According to ωB97M-V/SMD//B3LYP-D4, the second transition state for Ge–Si bond cleavage by aqueous F⁻ in the SiGe cluster model GeH₂(SiH₃)-SiH₃ (2 further explicit waters, etchant at 1 mol/L, direct path with no adduct; at this point: H transfer) has an intrinsic atomic orbital charge on the central Ge of 0.67 e and an intrinsic atomic orbital charge on the leaving Si of -0.05 e.